First-principles data

[DFT-LDA] AuAg2Sb (P3m1) (remark: doubtful): ⟨vF⟩ = 11.39 10⁵ m/s
[WC] CrB-type calcium monosilicide, pressurized to 8 GPa (remark: doubtful): ⟨vF⟩ = 3.449 10⁵ m/s
[r²SCAN] Hf2TiC2N (P-3m1): E_f = -1.41 eV per atom
[rev-vdW-DF2] Rh3Pt (Pm-3m): volume = 14.3 Å³ per atom